Within r2SCAN+rVV10, a C atom (bonded to 3 H and N; one of 6 alike) of intact adsorbed HfCp(NMe2)3 on pristine tungsten (110) substrate (adsorbate coverage of 0.88 per nm²) (remark: partly dissociated, with a bond stretched by over 18%) is found to have a vertical position with respect to the top non-H surface atom prior to adsorption of 5.1 Å.

An O atom (in ClMoO2; bonded to Mo, and to Zr of the surface; O-Mo 1.77 Å, O-surface Zr 2.20 Å) of reacted MoO2Cl2 (split into ClMoO2 (on O and Zr) and Cl (on Zr)) on bare monoclinic-phase ZrO$_2$ (001) substrate (adsorbate coverage of 0.93 per nm²) was studied in r2SCAN+rVV10 (remark: the surface is metastable, as it has a lower form; other products may be lower), where its vertical position with respect to the top non-H surface atom prior to adsorption equals 1.1 Å.